At the vdW-DF-cx level, BrInO [Pmmn, No. 59] (+4.5% uniaxial strain along [010]) shows a volume of 22.5 Å³/atom.

According to PBE+D3(BJ), MoS2Se2W [P3m1, No. 156] (-1% uniaxial strain along [11-20]) has a volume of 18.4 Å³/atom.